Computed values

Compound, Case, Functional, Remark, "Zn 1s binding energy shift in the initial-state approximation, relative to the Zn mean in the pristine film [eV]", "Initial-state contribution to the Zn 1s binding energy shift, referenced to the same atom with no defect present [eV]"
amorphous InGaZnO₄ quenched at 270 K/ps, "Zn atom (bonded to 4 O; 2.40 Å from the defect) at interstitial H (charge -1; as a hydroxyl; nearest metals Zn at 2.4 Å, Ga at 2.4 Å, Ga at 2.5 Å, In at 2.7 Å and Zn at 2.7 Å)", r²SCAN, "not checked against measurements; a learned potential made the glass; the structure isn't a minimum in HSE06; it may ionize in a larger cell; metals trap two of the electrons, and in HSE06 such forms are almost never as stable as charge +1; without the cell's charged background, about 0.2 eV higher per unit of positive charge; with the core hole its sign may differ", -0.22, 0.26